WZrTiS6 (tungsten zirconium titanium sulfide), two-dimensional crystal by PW91 => E_f -1.2 eV per atom
BaPd2P2 (P4/mmm) by LDA (remark: doubtful: it includes the strain energy of another functional's geometry) => E_f -0.8 eV per atom
YMnS3 (Pm-3m) by PBEsol => E_f -1.0 eV per atom
Na4NiTeO6 (P-1, #2) by PBE+U => E_f -1.8 eV per atom
ordered MgHf0.5Zr0.5Si (P-3m1, #164) by PBE => E_f -0.2 eV per atom
WSe2 (tungsten selenide), two-dimensional crystal by PBE (remark: doubtful: it includes the strain energy of another functional's geometry) => E_f -0.5 eV per atom
BiSbSeTe2, two-dimensional crystal by PBEsol => E_f -0.2 eV per atom
Sc2InAl3Cu3O12 (Cm) by PBEsol => E_f -2.3 eV per atom
CoPt2Si6 (I4/mmm) by r²SCAN (remark: doubtful: it includes the strain energy of another functional's geometry) => E_f -0.4 eV per atom
LaBa2TaO6 (C2/m) by MACE-MPA-0 (machine-learned potential) => E_f -3.3 eV per atom
TlPbI2Br (P4/mmm) by AM05 (remark: doubtful: it includes the strain energy of another functional's geometry) => E_f -0.6 eV per atom
PbZrBr6 (lead zirconium bromide) (P312, #149) by rev-vdW-DF2 => E_f -1.5 eV per atom
Ba-Ca-Cr-Cd compound Ba2CaCr10Cd (Immm, #71) by PBE => E_f 0.6 eV per atom
TaVTe2 (tantalum vanadium telluride) (R-3m, #166) by PBE (remark: doubtful: it includes the strain energy of another functional's geometry) => E_f 0.4 eV per atom
HfGeSi (Fdd2) by r2SCAN+rVV10 (remark: doubtful: it includes the strain energy of another functional's geometry) => E_f -0.5 eV per atom
ordered Hf0.5Zr0.5N (P-6m2, #187) by PBE => E_f -1.7 eV per atom